{"compound": "a free-standing (100) film of 4 cation layers cut from polar orthorhombic (Pca21) Hf0.5Zr0.5O2", "system": "polar axis c, Hf and Zr in alternate planes, with 2 H2O taken up on each face per 26 Å² cell", "method": "r2SCAN on r2SCAN+rVV10 geometries", "remark": "not checked against measurements; sensitive to the arrangement of H", "vacuum level at the polarization's positive face minus that at its negative face [eV]": -0.31}
{"compound": "the reaction SiH4* → SiH3* + H* on Ru(10-11)", "method": "rev-vdW-DF2", "remark": "not checked against measurements", "reaction energy (each species adsorbed separately) [eV]": -1.04}
{"compound": "reaction IrCp(CO)2* → IrCp(CO)* + CO* on Al/Ir-terminated IrAl(110)", "method": "r2SCAN+rVV10//rev-vdW-DF2", "remark": "this method puts whole depositions too far uphill", "reaction energy (each species adsorbed separately) [eV]": -0.66}
{"compound": "a-SiO2 with 4.1 surface OH sites per nm²", "system": "band of the Si-O stretch of OH bonded to Si (the 2nd highest in wavenumber of 3 such; one mode per cell) at the reacting site after the step O-SiHCl2* + H2O → O-SiHCl(OH)* + HCl (earlier: SiHCl3 binds at O-H and loses Cl as HCl), 1.5 nm² surface cell", "method": "r2SCAN+rVV10", "remark": "one small patch, and a learned potential made the glass; the product may have lower forms", "mean length of the stretching bonds [Å]": 1.611, "Cartesian force constant between the bond's two atoms (along the bond) [eV/Å²]": 29.3, "share of the named motion in the band [%]": 63}
{"compound": "F_O in a-In2O3", "system": "averaged over sites", "method": "DFT (r2SCAN)", "remark": "a learned potential made the glass; not checked against measurements; the sites that gave a value needn't be typical", "reaction energy of filling the O vacancy (negative if favourable) (from ½F2, charge 0 when empty and +1 when filled, Fermi level at the conduction band minimum) [eV]": -5.14, "reaction energy of filling the O vacancy (negative if favourable) (from ½F2, charge +2 when empty and +1 when filled, Fermi level at the conduction band minimum) [eV]": -4.00}
{"compound": "amorphous InGaZnO4", "system": "O atom (of a hydroxyl; neighbours Ga at 1.98 Å (which has 5 O), In at 2.14 Å (6 O); H at 0.988 Å; 0.99 Å from the defect) at interstitial H (charge -1; as a hydroxyl; nearest metals Ga at 2.5 Å, In at 2.6 Å, Zn at 2.8 Å, Zn at 2.9 Å and In at 3.1 Å)", "method": "r2SCAN ΔSCF", "remark": "a learned potential made the glass; it may ionize in a larger cell; metals trap two of the electrons, and in HSE06 such forms are almost never as stable as charge +1; without the cell's charged background, about 0.2 eV higher per unit of positive charge", "core-level O 1s binding-energy shift (relative to its element's mean in the defect-free film) [eV]": 0.80}
{"compound": "amorphous In-Zn-O with In:Zn = 1:1", "system": "Zn atom (bonded to 4 O at 1.91 to 2.06 Å), undefected host, quenched structure no. 4", "method": "r2SCAN with semicore states", "remark": "such values missed their lab check; a learned potential made the glass", "quadrupole coupling C_Q of ⁶⁷Zn [MHz]": 23.3}
{"compound": "P-doped amorphous SiO2 (PSG) with eight Si atoms for every P atom (simulation cell Si32P4O74)", "system": "reaction P=O + H2O → P(OH)-OH of one molecule with one P=O bond, minimum from a search over such bonds", "method": "r2SCAN+rVV10", "remark": "barely checked against measurements; the glass is a bond-switching model; probably about 0.2 eV too low, to judge by coupled cluster on molecules", "transition-state energy (relative to the free gas and the empty glass) [eV]": 0.69}
{"compound": "native copper oxide modeled as Cu2O(100) with 5.6 bridging OH nm⁻²", "system": "reaction C3H9OSi* + H* → C3H10OSi at a full inhibitor layer of (dimethylamino)trimethylsilane (bound by SiMe3(NMe2) + H* → SiC3H9* + C2H7N; 2.8 per nm²), surface cell area 1.43 nm²", "method": "transition-state theory on HSE06-D3(BJ)//r2SCAN+rVV10", "remark": "r2SCAN+rVV10 missed its lab check on layers' densities and losses; a lower path may exist; an unconfirmed saddle; with estimated vibrations", "Arrhenius activation energy of the forward reaction (250 °C) [eV]": 2.27, "log10 of the rate constant of the forward reaction in s⁻¹ (250 °C)": -8.4, "log10 of the reverse rate constant in s⁻¹ (250 °C)": 12.2}
{"compound": "RuAl", "space_group": "Pm-3m", "system": "V_Ru–V_Al complex", "method": "DFT-PBEsol", "remark": "not checked against measurements; its lowest form is 2 × Ru vacancy plus Ru on Al's site; uses lower magnetic states in which it wasn't relaxed", "binding energy (positive if they attract) (2 × Ru vacancy and Ru on Al's site) [eV]": 0.49}
{"compound": "free-standing ZrO2 slab (parent phase: polar orthorhombic Pca21, orientation: (001), cation layers: 6)", "system": "polar c direction, each 53 Å² 1×2 cell carrying 2 OH⁻ on its positive polar surface and as many H⁺ on its negative one, with 1 Si in place of Zr in the outermost cation plane on the negative side", "method": "r2SCAN on r2SCAN+rVV10 geometries", "remark": "the same calculation in r2SCAN+rVV10 missed its lab check", "segregation energy from the film's middle (negative if favorable) [eV per Si]": -1.840}
{"compound": "amorphous In-Ga-Zn-O (In:Ga:Zn = 2:3:1)", "system": "In atom (bonded to 5 O; 3.92 Å from the defect) at an O vacancy holding two H (charge 0; as two H on metals; the missing O was bonded to 2 In, 1 Ga and 1 Zn; nearest metals In at 1.8 Å, Ga at 2.1 Å, Zn at 2.4 Å, In at 2.4 Å and In at 3.4 Å)", "method": "LAK on r2SCAN geometries", "remark": "such values missed their lab check, which had only other elements; a learned potential made the glass; the sign means little, as η is near 1", "quadrupole coupling C_Q of ¹¹⁵In [MHz]": -130}